DFT results

| Formula | Symmetry | Functional | Remark | Total energy with respect to the P-6-ordered phase [meV/atom] |
|---|---|---|---|---|
| TaNbTiN3 | No. 189 | LDA | doubtful: it includes the strain energy of another functional's geometry | -3.638 |
| CrNbVN3 | No. 189 | PBEsol | doubtful: it includes the strain energy of another functional's geometry | -8.594 |